Simulation summary

Within r²SCAN, gallium monosulfide (Pnnm) is found to have a density of 3.70 g/cm³ and a cohesive energy of 3.61 eV/atom. Experimentally, GaS (hexagonal, P63/mmc) has a density of 3.75 g/cm³.